Task: estimate the r²SCAN result for tetragonal Zn4Pt5Rh3 [P4/mmm].
Answer: mass fraction released as Zn in the first step 6.5 %